Simulation summary

When NiBi2O6 in P42/mnm, No. 136 is calculated with LDA, the calculated bandgap is 0.00 eV.
When the (101) face of Hf5Fe4Ga in P4/mmm, No. 123 (9.2 Å film) is calculated with r²SCAN (remark: doubtful), the surface formation energy is 2.17 J/m^2.
We ran r²SCAN on the point defect V_C× (site 2 of 3) in ZrTi5C6 in P-3m1, No. 164 (48-atom cell) and found that its near-Fermi-level density of states (DOS, window half-width ≈ 0.4 eV) is 0.181 states/eV per atom.
We ran r²SCAN on the point defect Sn_Bi in In4BiTe2 in I41/amd, No. 141 (1 in 4) and found that its a-axis lattice constant is 9.753 Å, its unit-cell edge length c is 9.613 Å, its average nearest-neighbor distance at the 8-coordinate dopant site is 3.191 Å and its atomic volume change ΔΩ/Ω0 is -0.954 %.
When the (010) face of Nb5Ni in Cmmm, No. 65 (13.2 Å film) is calculated with PBEsol, the work function φ is 4.66 eV.
We ran PBEsol on P substituting for As in In3AlN3As in Pm (1 in 4) and found that its ΔE_sub is -0.32 eV.
We ran PBEsol+DMFT on Co2PdAl3 in P4/mmm, No. 123 and found that its calculated bandgap is 0.00 eV.
We ran SevenNet-0 (machine-learned potential) on MnFe3PtNi3 in P4mm, No. 99 and found that its shear modulus (VRH average) is 58.94 GPa, its VRH-averaged elastic modulus E is 157.9 GPa, its c11 is 244.0 GPa, its c12 is 90.53 GPa, its c13 is 144.1 GPa and its c33 is 237.3 GPa.
We ran PET-OMat-S (machine-learned potential) on the (10-10) surface of Fe7Co2 in P-3m1 (13.7 Å film) and found that its surface formation energy is 2.68 J/m^2.
When a neutral O vacancy (site 2 of 3) in NaSr2RuO6 in P21/c (40-atom cell) is calculated with HISS, the calculated gap between the highest occupied and lowest unoccupied levels is 1.397 eV, the total spin magnetic moment of the cell is 6 Bohr magnetons and the largest local spin magnetic moment μ_spin is 1.238 Bohr magnetons.
We ran GAM on Zr4TiZn in P4/mmm, No. 123 and found that its near-Fermi-level density of states (DOS, window half-width ≈ 0.2 eV) is 1.350 states/eV per atom.
We ran r²SCAN on Sc2In2GaN5 in R-3m and found that its a-axis lattice constant is 3.208 Å and its unit-cell edge length c is 38.61 Å.
When a thin film exposing the (110) face of AgZnTe2 (about 9 Å thick) is calculated with HSE06, the calculated bandgap is 0.00 eV.
When Zr3CoRh2Cu3Si6 in F222 is calculated with BEEF-vdW (remark: doubtful: it includes the strain energy of another functional's geometry), the ΔHf is -0.66 eV/atom.
We ran PBEsol on Sc2Co2Si in C2/c, No. 15 (remark: without LO-TO splitting) and found that its ω_max(Γ) is 399 1/cm.
When the (110) face of Co3Pt5 in P4/mmm, No. 123 (3.8 Å film) is calculated with BEEF-vdW, the near-Fermi-level density of states (DOS, window half-width ≈ 0.2 eV) is 1.353 states/eV per atom, the near-EF spin polarization is -58.94 % and the largest local spin magnetic moment μ_spin is 2.082 Bohr magnetons.
When the (001) surface of VW2Si6 in C222 (19.3 Å film) is calculated with TASK, the near-Fermi-level density of states (DOS, window half-width ≈ 0.2 eV) is 0.312 states/eV per atom.
We ran MGGAC on the point defect Y_Ca in Ca2Pt3InAl4 in P-4m2, No. 115 (12.5% Y) and found that its near-Fermi-level density of states (DOS, window half-width ≈ 0.4 eV) is 0.448 states/eV per atom.
When the point defect Ga_Al (next to 5 Al) in BaRhAl6 in P4/mmm, No. 123 (1 in 24) is calculated with r²SCAN, the near-Fermi-level density of states (DOS, window half-width ≈ 0.4 eV) is 0.359 states/eV per atom.
We ran CHGNet 0.3.0 (machine-learned potential) on the (110) face of LaSO in Cmce, No. 64 (10.7 Å film) and found that its surface formation energy is 0.53 J/m^2.
When the (11-20) face of La2ZnPtO6 in R-3, No. 148 (11.4 Å film) is calculated with vdW-DF3-opt1 (remark: doubtful: it includes the strain energy of another functional's geometry), the surface formation energy is 1.41 J/m^2.
We ran r²SCAN+D3(BJ) on the (100) surface of GaAl2N3 in C2/m (18.5 Å film) and found that its ionization potential (IP) is 4.79 eV.
We ran PET-OMat-S (machine-learned potential) on Ag2ZnSiS4 in Pmn21 and found that its shear modulus (VRH average) is 20.64 GPa, its VRH-averaged elastic modulus E is 55.48 GPa, its Poisson's ratio νH in the Hill approximation is 0.344, its polycrystalline longitudinal sound velocity is 4.514 km s⁻¹, its S-wave velocity of the polycrystalline material is 2.200 km s⁻¹ and its θD^el is 265.5 K.
We ran HSE06 on Pd3Ag2Sn in Cmmm, No. 65 (remark: doubtful: it includes the strain energy of another functional's geometry) and found that its ΔHf is -0.42 eV/atom.
We ran r²SCAN+rVV10 on the point defect Ga_Zn in Sc2RuZn4 in P4/nmm, No. 129 (1 in 16) and found that its ΔE_sub is -0.39 eV.
When a (110) film of Ta2NbRu2Cu (about 8 Å thick, with Co for the outermost Ru) is calculated with PBEsol, the work function φ is 4.19 eV.
We ran r²SCAN on Ge23Se in P1 (close pair) and found that its shortest Se–Se distance is 3.048 Å.
We ran optB88-vdW on the (010) face of TaRuSi in Pnma, No. 62 (7.7 Å film) and found that its near-Fermi-level density of states (DOS, window half-width ≈ 0.2 eV) is 0.877 states/eV per atom.
When the point defect Pb_In (site 1 of 2) in In4GaAlAs6 in C222, No. 21 (1 in 8) is calculated with LDA (remark: doubtful: it includes the strain energy of another functional's geometry), the ΔE_sub is 1.22 eV.
We ran r²SCAN on the point defect Al_Sc× in YSc2Al in P4/mmm, No. 123 (32-atom cell) and found that its near-Fermi-level density of states (DOS, window half-width ≈ 0.4 eV) is 1.105 states/eV per atom.
When the (0001) surface of AsTe2 in P-3m1 (10.9 Å film) is calculated with HLE17, the near-Fermi-level density of states (DOS, window half-width ≈ 0.2 eV) is 1.304 states/eV per atom.
We ran r²SCAN on a thin film exposing the (010) face of chromium(III) oxide (about 8 Å thick, with Al for the outermost Cr) and found that its magnetic moment per atom is 0.60 μB per atom.